Crystal; Theory; Remark; VBO (film relative to the substrate) [eV]; CBO (film relative to the substrate) [eV]
F-43m AgI(110) on I-42d AgInTe2(110); r2SCAN+rVV10; not checked against measurements; -0.43; 0.73